A Zr atom (bonded to 7 O at 2.02 to 2.33 Å; 1.0 Å into the orthorhombic Hf0.5Zr0.5O2 from the interface) in a stack of orthorhombic Hf₀.₅Zr₀.₅O₂(100) slab supported on non-crystalline SiO₂ was studied in HSE06 hybrid DFT (remark: one small model of the interface; the alloy is an ordered stand-in), where its ground-state Zr partial charge from intrinsic atomic orbitals equals 1.66 e.